First-principles data

According to HSE06 + spin-orbit coupling, valence-band holes in Ba3Bi2O6 (I4/mmm, tetragonal) has a thermoelectric power at 600 K and a carrier density of 1e+18 cm⁻³ of 494 uV/K, a thermoelectric power at 600 K and a carrier density of 1e+19 cm⁻³ of 295 uV/K and a thermoelectric power at 600 K and a carrier density of 1e+20 cm⁻³ of 104 uV/K.
According to r2SCAN + spin-orbit coupling, free carriers (electrons) in BeCdGe2As4 (I-4, tetragonal) (remark: The undoped crystal's own electrons and holes change the coefficient by 10 μV/K or more up to 10¹⁹ per cm³ at 900 K, and the second set's often at heavier doping and lower temperature too. Those values hang on the gap, and on giving electrons and holes the same relaxation time. r2SCAN usually makes a gap too narrow. HSE06 gives these bands a gap of 0.91 eV) has a thermoelectric power at room temperature and a carrier density of 1e+18 cm⁻³ of -365 uV/K, a thermoelectric power at room temperature and a carrier density of 1e+19 cm⁻³ of -181 uV/K, a thermoelectric power at room temperature and a carrier density of 1e+20 cm⁻³ of -62 uV/K and a thermoelectric power at room temperature and a carrier density of 1e+21 cm⁻³ of -39 uV/K.